At the r2SCAN+rVV10 level, Zn/Ta co-substituted anatase TiO₂ with 4 Zn and 8 Ta on the Ti sublattice per 12 f.u. (most stable of the configurations tested, unstressed P1̄ structure) (remark: not checked against measurements) shows a shortest lattice constant of 3.857 Å, a middle lattice constant of 3.876 Å, a longest lattice constant of 10.206 Å, a volume per formula unit of 38.13 Å³ and a largest displacement from an ideal site of 0.29 Å.